{"compound": "NbRuAgAl", "space_group": "F-43m", "method": "DFT (PBEsol)", "remark": "doubtful: it includes the strain energy of another functional's geometry", "formation energy [eV/atom]": -0.1}
{"compound": "Cd5SeTe4", "space_group": "R3m", "method": "DFT (PBE)", "bulk modulus [GPa]": 37}
{"compound": "W3MoS7Se", "space_group": "P3m1", "system": "-1% uniaxial deformation along [1-100]", "method": "MACE-MPA-0+D3(BJ) (machine-learned potential)", "energy relative to the unstrained cell [meV/atom]": 1.392, "uniaxial stress, positive in tension [GPa]": -2.474}
{"compound": "Ge2STe", "space_group": "Cm", "system": "-1.2% uniaxial deformation along [100]", "method": "HSE06 hybrid DFT", "calculated band gap [eV]": 0.9}